ordered Dy$_2$MgHf$_{0.5}$Zr$_{0.5}$O$_6$ in #2 was studied in r²SCAN+rVV10, where its B$_0$ equals 169 GPa. Fe$_3$Zn in #225 was studied in r2SCAN, where its B$_0$ equals 162 GPa. Within PBEsol, PbNb$_6$S$_8$ in #147 is found to have a B$_0$ of 118 GPa. Within r²SCAN+rVV10, K4Ag2InAlAs4 in I222 is found to have a B$_0$ of 33 GPa. Within r2SCAN, Li$_2$Y$_6$N$_7$ in #148 is found to have a B$_0$ of 146 GPa. HgMo$_3$Se$_6$ in #164 was studied in r²SCAN+rVV10, where its B$_0$ equals 47 GPa. Cd2TeO5 in C2/c was studied in r2SCAN, where its B$_0$ equals 126 GPa. Within r2SCAN, Ni$_3$In$_2$Ga in #191 is found to have a B$_0$ of 124 GPa. Within r2SCAN, SrSn$_2$Bi in #123 is found to have a B$_0$ of 44 GPa. Within r²SCAN+rVV10, cesium lead fluoride in #161 is found to have a B$_0$ of 36 GPa. Within r2SCAN, AuAlSnTe4 in I-4 is found to have a B$_0$ of 29 GPa. potassium metaantimonate in #63 was studied in r2SCAN, where its B$_0$ equals 100 GPa. Ta$_3$Ru$_2$ in #83 was studied in PBEsol, where its B$_0$ equals 262 GPa. CrSi$_2$O$_5$ in #62 was studied in r2SCAN, where its B$_0$ equals 12 GPa. Within r2SCAN, Ca2Sc4O7 in P-1 is found to have a B$_0$ of 142 GPa. Within PBEsol, HfTiAlN in #186 is found to have a B$_0$ of 162 GPa. Within r2SCAN, ScZrC$_2$ in #166 is found to have a B$_0$ of 190 GPa. Within r²SCAN+rVV10, Hg$_4$ZnAs$_2$I$_4$ in #82 is found to have a B$_0$ of 28 GPa. Within r2SCAN, calcium peroxide in #64 is found to have a B$_0$ of 96 GPa. Within r2SCAN, V2Be3Si in P63/mmc is found to have a B$_0$ of 186 GPa. Within r2SCAN, FeAl$_2$Si$_2$ in #12 is found to have a B$_0$ of 120 GPa. Zr$_2$Sn in #140 was studied in r2SCAN, where its B$_0$ equals 110 GPa. NaBiSe$_2$ in #15 was studied in r²SCAN+rVV10, where its B$_0$ equals 27 GPa. Within LDA, TlPb in #194 is found to have a B$_0$ of 48 GPa.